r2SCAN gives Pb₂Si₃Ge₅ (Imm2) a Ge–neighbour distance averaged over the 4 closest atoms of 2.538 angstrom. r2SCAN+rVV10 gives Mn substituting for Au in NbAu2 (P6/mmm) (1 in 18) (remark: doubtful) a total spin magnetic moment of the cell of 3.029 μ_B.